First-principles data

| compound | system | functional | remark | initial-state Zn 1s binding-energy shift (relative to its element's mean in the defect-free film) [eV] | initial-state Zn 1s binding-energy shift (relative to the same atom without the defect) [eV] |
|---|---|---|---|---|---|
| low-density a-InGaZnO4 (ρ = 5.53 g/cm³) | Zn atom (bonded to 4 O; 3.55 Å from the defect) at interstitial H (charge +1; as a hydroxyl; nearest metals In at 2.6 Å, In at 2.7 Å, Zn at 2.8 Å, Zn at 3.0 Å and In at 3.1 Å) | DFT (r2SCAN) | not checked against measurements; a learned potential made the glass; without the cell's charged background, about 0.2 eV higher per unit of positive charge; with the core hole its sign may differ | 0.06 | -0.08 |